Calculated properties

NbVFe (P4/mmm), 1 + 1 superlattice | r2SCAN (remark: doubtful) | Poisson's ratio νH in the Hill approximation: 0.292 | polycrystalline longitudinal sound velocity: 5.861 km/s | isotropic aggregate VS: 3.177 km/s | Debye characteristic temperature from elastic data: 432.9 K
cubic Ba2RuNbO6 (Fm-3m, No. 225) | SevenNet-l3i5 (machine-learned potential) | Poisson's ratio νH in the Hill approximation: 0.311 | polycrystalline longitudinal sound velocity: 6.219 km/s | isotropic aggregate VS: 3.255 km/s | Debye characteristic temperature from elastic data: 450.9 K
CaF2-type platinum dialuminide | PBEsol | Poisson's ratio νH in the Hill approximation: 0.364 | polycrystalline longitudinal sound velocity: 4.910 km/s | isotropic aggregate VS: 2.271 km/s | Debye characteristic temperature from elastic data: 295.7 K
cubic Cr3Co (Pm-3n, No. 223) | MACE-MPA-0 (machine-learned potential) | Poisson's ratio νH in the Hill approximation: 0.269 | polycrystalline longitudinal sound velocity: 5.858 km/s | isotropic aggregate VS: 3.295 km/s | Debye characteristic temperature from elastic data: 482.8 K
CsCl-type PdAl | rev-vdW-DF2 | Poisson's ratio νH in the Hill approximation: 0.355 | polycrystalline longitudinal sound velocity: 5.408 km/s | isotropic aggregate VS: 2.562 km/s | Debye characteristic temperature from elastic data: 352.1 K
orthorhombic HfMn2Co2Zn (Imm2, No. 44), superlattice with 1/1 periodicity | PBEsol (remark: not the ground state) | Poisson's ratio νH in the Hill approximation: 0.314 | polycrystalline longitudinal sound velocity: 5.410 km/s | isotropic aggregate VS: 2.816 km/s | Debye characteristic temperature from elastic data: 404.7 K
cubic WV4Al (F-43m, No. 216) | MACE-MPA-0 (machine-learned potential) | Poisson's ratio νH in the Hill approximation: 0.363 | polycrystalline longitudinal sound velocity: 5.774 km/s | isotropic aggregate VS: 2.676 km/s | Debye characteristic temperature from elastic data: 369.3 K
rock-salt zirconium monocarbide | PBEsol | Poisson's ratio νH in the Hill approximation: 0.211 | polycrystalline longitudinal sound velocity: 8.299 km/s | isotropic aggregate VS: 5.025 km/s | Debye characteristic temperature from elastic data: 708.3 K; vs measured: Poisson's ratio 0.2 (single crystal, 298 K), longitudinal speed of sound 8.24 km/s (298 K), Debye temperature 617 K (NaCl type, 298 K, diffraction, X-ray Debye-Waller factors)
cubic Mo6RhGa (Pm-3, No. 200) | PET-OMat-S (machine-learned potential) | Poisson's ratio νH in the Hill approximation: 0.329 | polycrystalline longitudinal sound velocity: 5.813 km/s | isotropic aggregate VS: 2.934 km/s | Debye characteristic temperature from elastic data: 394.1 K
cubic LiIr2Si (Fm-3m, No. 225) | LDA | Poisson's ratio νH in the Hill approximation: 0.272 | polycrystalline longitudinal sound velocity: 5.552 km/s | isotropic aggregate VS: 3.106 km/s | Debye characteristic temperature from elastic data: 451.8 K
cubic Y2CdAg (Fm-3m, No. 225) | PET-OMAD-S (machine-learned potential) | Poisson's ratio νH in the Hill approximation: 0.345 | polycrystalline longitudinal sound velocity: 3.669 km/s | isotropic aggregate VS: 1.786 km/s | Debye characteristic temperature from elastic data: 207.1 K
cubic ordered Zr0.5Ti0.5Co2 (F-43m, No. 216) | PBEsol | Poisson's ratio νH in the Hill approximation: 0.291 | polycrystalline longitudinal sound velocity: 6.579 km/s | isotropic aggregate VS: 3.573 km/s | Debye characteristic temperature from elastic data: 512.2 K